DFT results

We ran DFT-PBEsol on ordered CuMnP₀.₂₅As₀.₇₅ [Amm2] (-1% equibiaxial strain in (001)) (remark: not the ground state; doubtful) and found that its unit-cell edge length a is 3.454 Å, its lattice parameter b is 6.992 Å, its shortest bond length from As to its first coordination sphere is 2.334 Å, its longest As bond length in the first coordination shell is 2.638 Å and its lattice strain Δd/d_0 of the (001) planes is 0.607 %.

We ran PBEsol0 on LaCuAsCl [R3m] (in the unit cell of LaCuPCl) and found that its theoretical min. direct gap is 3.435 eV.

We ran SevenNet-0 (machine-learned potential) on W3MoFe8 [P3m1] (+2% biaxial strain in the (10-10) plane) and found that its total energy per atom referenced to zero strain is 10.92 meV per atom and its mean in-plane stress σ_∥ (positive = tensile) is 6.880 GPa.

We ran SevenNet-l3i5 (machine-learned potential) on Ge₃N₄ [P31c] and found that its V/N is 12.8 Å³/atom.

We ran DFT-PBE on Hf2SnGeO8 [Immm] (-2.4% biaxial strain in the (001) plane) and found that its V/N is 11.5 Å³/atom.

When cubic VO (+3% equibiaxial strain in (110)) is calculated with AM05, the net spin moment is 0.00 μB/atom.

When ordered Ga₀.₅Al₀.₅Ni [Fm3̄m] is calculated with DFT-r2SCAN, the V/N is 11.8 Å³/atom.

We ran PET-MAD-S 1.6 (machine-learned potential) on WMo2Si6 [C222] and found that its lowest Γ-point phonon frequency excluding acoustic modes (imaginary reported as negative) is 167.6 cm^-1.